With r2SCAN+SOC, we obtain for the (0 0 1) facet of Pd4Cu5 intermetallic in Immm, orthorhombic (10.6 Å thin film) a theoretical energy gap of 0.00 eV.
With HISS+SOC, we obtain for the rubidium scandium telluride RbScTe2 in P63/mmc, hexagonal a theoretical energy gap of 1.67 eV.